Computed values

reactant complex (RC) of the protolysis In(NH2)2F(g) + NH3(g) → In(NH2)3(g) + HF(g), singlet; ωB97X-D3(BJ); In-F distance (bond that the reaction breaks) 2.00 Å; In-F Mayer bond order (bond that the reaction breaks) 0.75; H-N distance (bond that the reaction breaks) 1.02 Å; H-N Mayer bond order (bond that the reaction breaks) 0.96; In-N distance (bond that the reaction forms) 2.31 Å; In-N Mayer bond order (bond that the reaction forms) 0.38